Simulation summary

Calculations on a 2D sheet of ordered GeSe0.25S0.75 with DFT (PBEsol) yield an electron affinity χ of 3.4 eV.